Crystal & Symmetry & Method & ion-clamped dielectric constant (r²SCAN) & measured \\
\hline
AlSi4C4N & R3m & DFT-r2SCAN & 6.06 & - \\
rhombohedral K$_3$ZnPH$_2$ & R3m & DFT-r2SCAN & 4.36 & - \\
tetragonal Rb$_2$Pb$_2$O$_3$ & P4$_2$/nnm & DFT-r2SCAN & 4.44 & - \\
rhombohedral RbZnP$_3$O$_9$ & R3 & DFT-r2SCAN & 2.26 & - \\
CsCl-type rubidium bromide & Pm$\bar{3}$m & DFT-r2SCAN & 2.79 & RbBr (Fm-3m): electronic permittivity = 2.3 (square of refractive index) \\
NaGaTe2 & I4/mcm & DFT-r2SCAN & 8.07 & - \\
rhombohedral ordered K$_{0.5}$Na$_{0.5}$ScTe$_2$ & R$\bar{3}$m & DFT-r2SCAN & 7.53 & - \\
orthorhombic Cs$_2$CuVSe$_4$ & Fddd & DFT-r2SCAN & 4.95 & - \\
orthorhombic SiHCl$_3$ & Pnma & DFT-r2SCAN & 2.50 & - \\
monoclinic Na$_5$VO$_4$(SO$_4$) & P2$_1$ & DFT-r2SCAN & 2.30 & - \\
rhombohedral calcium zirconate & R3c & DFT-r2SCAN & 4.13 & - \\
tetragonal beryllium tetrafluoroborate & P4/ncc & DFT-r2SCAN & 1.70 & - \\
KBiF4 & P21/m & DFT-r2SCAN & 2.75 & - \\
orthorhombic ZrTaN$_3$ & Pnma & DFT-r2SCAN & 11.55 & - \\
orthorhombic K$_2$AgBi & Cmcm & DFT-r2SCAN & 7.53 & - \\
kappa-alumina & - & DFT-r2SCAN & 3.03 & Al2O3 (phase not stated): electronic permittivity = 3.1 \\
orthorhombic KLi$_2$NbO$_4$ & Ama2 & DFT-r2SCAN & 2.85 & - \\
rhombohedral Pt$_4$Si$_3$P$_2$S$_3$ & R3 & DFT-r2SCAN & 14.59 & - \\
triclinic RbK2As7 & P-1, triclinic & DFT-r2SCAN & 5.22 & - \\
lithium tungstate-I & - & DFT-r2SCAN & 2.66 & - \\
triclinic Li$_3$Al$_2$H$_8$(BH$_4$) & P1 & DFT-r2SCAN & 2.38 & - \\
rhombohedral Sr$_2$PI & R$\bar{3}$m & DFT-r2SCAN & 5.14 & - \\
orthorhombic LuAgSe$_2$ & P2$_1$2$_1$2$_1$ & DFT-r2SCAN & 7.75 & - \\
hexagonal MgH(BH$_4$) & P6$_1$ & DFT-r2SCAN & 2.16 & - \\